r2SCAN+rVV10 predicts that the etch step (*Ge)2(*GeH)Ge(NH2) + HF(g) → (*Ge)2GeF(NH2) + *GeH2 (HF breaking the Ge-Ge dimer bond) on Ge(100)-(2×1), with one H on each dimer atom (1.28 nm² cell) has a length of the new Ge-F bond in the product of 1.78 Å and a length of the new Ge-H bond in the product of 1.52 Å.